Calculated properties

1. cubic Ca1 In3 Na1 P4 (space group P-43m): HSEsol calculated smallest direct gap 1.071 eV